Calculated properties

[HSE06 (partly with r2SCAN force constants) + T-matrix and Boltzmann transport] beta-silicon carbide, nickel replacing carbon, +2 charge state, Ni relaxes to an interstitial-like position next to the vacated site, phonon scattering by free carriers not included (remark: the same calculation in r2SCAN missed its lab check on dopants that give free carriers; the defect's scattering is probably a little low; may not be converged in the phonon mesh; rough, as it's largely extrapolated to long waves; from a small supercell, whose images affect the defect strongly): lattice thermal conductivity κL (300 K, 1e21 defects/cm³) = 64.4 W m⁻¹ K⁻¹